First-principles data

| compound | space group | system | method | result |
|---|---|---|---|---|
| AlNTi2 | P63/mmc | Au interstitial migration | r2SCAN | magnetic moment of Au at the transition state 0 Bohr magnetons; relaxation volume at the saddle point 16.3 Å³; d_min(Au-Al) at the TS 2.31 Å; d_min(Au-Ti) at the TS 2.68 Å |
| B2Ta | P6/mmm | added Au atom, having taken the site of one B, which it pushed off | r2SCAN | atomic magnetic moment of gold 0 Bohr magnetons; relaxation volume 28.8 Å³; d_min(Au-B) 2.04 Å; d_min(Au-Ta) 2.62 Å |